B3LYP-D4/C-PCM gives the intermediate in the aqueous cleavage of the B-O bond of B(OH)2-OSi(OH)3 (a cluster model of borosilicate glass) by HF2⁻ (no further explicit waters, etchant at 1 mol/L, associative path; at this point: adduct) a B-O distance (bond to the leaving group) of 1.449 Å, a B-F distance (new bond) of 1.434 Å and an angle between the new bond and the bond to the leaving group of 110 degrees.
DFT-r2SCAN gives the B-O pair (interstitial B and interstitial O) in Mo (Im-3m) (108-site supercell) a B-O distance (in the most stable configuration found) of 2.92 Å.
B3LYP-D4/C-PCM gives the first intermediate in the aqueous cleavage of the B-O bond of B(OH)2-OPO(OH)2 (a cluster model of borophosphosilicate glass) by H3PO4 (3 further explicit waters, etchant at 1 mol/L, associative path; at this point: adduct) a B-O distance (bond to the leaving group) of 1.475 Å.
B3LYP-D4/C-PCM gives the third transition state in the aqueous cleavage of the B-O bond of B(OH)F-OSi(OH)3 (a cluster model of borosilicate glass) by water (helped by NH3) (3 further explicit waters, etchant at 1 mol/L, associative path; at this point: B-O breaks) a B-O distance (bond to the leaving group) of 2.270 Å and a magnitude of the imaginary frequency of 117 cm-1.